Q: What does HSE06 give for gold at the cobalt position in L12 VCo3 (1 out of 24)?
A: The density of states within about 0.4 eV of the Fermi energy is 0.425 states/eV per atom.

Task: estimate the r2SCAN+SOC result for neutral lithium in an interstitial position in SnGe in Cm (36-atom host supercell).
Answer: density of states within about 0.4 eV of the Fermi energy 0.137 states/eV per atom

Task: estimate the r2SCAN result for a neutral tellurium self-interstitial in Sc7As2Te2 in Imm2 (33-atom host supercell) (remark: doubtful: the average over energy may be far from the value at the Fermi level itself, and can even change the other way).
Answer: density of states within about 0.4 eV of the Fermi energy 0.750 states/eV per atom

Task: estimate the BEEF-vdW result for Pb substituting for Au in delta-AuSn in P63/mmc (1 in 16).
Answer: density of states within about 0.4 eV of the Fermi energy 0.381 states/eV per atom

Task: estimate the TPSS result for a neutral H interstitial in TiAl2 in Pmmn (24-atom cell).
Answer: density of states within about 0.4 eV of the Fermi energy 0.677 states/eV per atom

Task: estimate the r2SCAN+SOC result for a neutral Ga-on-Mg antisite in Mg2Ga5 in I4/mmm (28-atom cell) (remark: doubtful).
Answer: density of states within about 0.4 eV of the Fermi energy 0.244 states/eV per atom

Q: What does PBEsol give for a neutral Sr interstitial in Sr2Pd4SnSb3 in P-4m2 (30-atom cell)?
A: The density of states within about 0.4 eV of the Fermi energy is 0.446 states/eV per atom.

Q: What does OFR2 give for Sc8Ru2Al in Cm?
A: The density of states within about 0.4 eV of the Fermi energy is 0.814 states/eV per atom.